DFT results

HSE06 hybrid DFT gives ordered Cd₀.₇₅Zn₀.₂₅Te in I-42m, No. 121 an atomic volume of 33.6 Å3/atom.
HSE06 hybrid DFT gives MgCd3Te3S in Cm a theoretical bandgap energy of 1.89 eV.
PET-OMAD-S+D3(BJ) (machine-learned potential) predicts that Sn₂HfS₂Se₄ in P3m1, No. 156 has a G_Hill of 24.75 GPa, a modulus of elasticity (Hill average) of 62.37 GPa, a C11 of 117.2 GPa, a C12 of 32.49 GPa, a C13 of 22.04 GPa and a C33 of 45.95 GPa.
DFT (PBEsol) predicts that ordered Sc₀.₆₂₅In₀.₃₇₅N in Immm, No. 71 has a theoretical bandgap energy of 0.60 eV.